Crystal & Symmetry & Method & Largest lasting moment of a d shell in the paramagnet [μB] & Largest instantaneous moment of a d shell [μB] \\
\hline
Ba$_{2}$Cu$_{2}$CoO$_{2}$Se$_{2}$ & I4/mmm & PBEsol+DMFT & 2.844 & 2.888 \\